CdMnO3 (I4/mcm)
functional: r2SCAN meta-GGA
magnetic moment: 0.00 μB per atom